Task: estimate the DFT (PBE) result for HfZrS4 (P2/m) (remark: doubtful).
Answer: electron band mass 0.55 m_e